* V4BaO9 in #59: CHGNet 0.3.0 (machine-learned potential) B_0 84 GPa
* Al2PtCo3Ir2 in #47, +1% biaxial strain parallel to (001): DFT-r2SCAN cell volume per atom 13.3 Å^3/atom
* Tl2Ba3P4 in #15: DFT-r2SCAN m_h* (harmonic average over directions) 0.379 m_e
* SnHgCu2SSe3 in #38: DFT-r2SCAN optical reflectivity at a wavelength of 589 nm 27.94 %, n(589 nm) 2.903, extinction coefficient k at 589 nm 0.938, n(193 nm) 2.126, extinction coefficient k at 193 nm 1.816
* CuPdAsO in #129: SevenNet-l3i5 (machine-learned potential) cell volume per atom 17.1 Å^3/atom
* Mg3Cd2HgSe6 in P3m1, at 4 GPa: DFT-HSE06 calculated minimum vertical band gap 1.811 eV, m_h* (harmonic average over directions) 0.402 m_e
* Al2NiCoIr2Hf2 in #115, -1% uniaxial strain parallel to [100]: PBEsol+DMFT largest paramagnetic-state d-shell local moment at long times 0.720 Bohr magnetons, largest instantaneous d-electron local moment 1.520 Bohr magnetons, quasiparticle mass renormalisation 1.807
* SeO2Cl2 in #43: HSE06+D3 (remark: doubtful: it relaxed to a cell whose proportions differ from the given one's by over 8%) m_e* 0.78 m_e
* Sn9Si7 in P3m1: LAK density of states within about 0.4 eV of the Fermi energy 0.126 states/eV per atom
* C4H5N2O3P in P21/c, at 3 GPa: DFT-r2SCAN (remark: doubtful) m_h* (harmonic average over directions) 2.398 m_e
* SnMnS4 in #10, NSP calculation: DFT (LDA) (remark: doubtful: it includes the strain energy of another functional's geometry) energy relative to the FM-initialized state 414.6 meV per Mn atom
* Al5N2P2Sb in #119: vdW-DF3-opt1 density of states within about 0.2 eV of the Fermi energy 0.159 states/eV per atom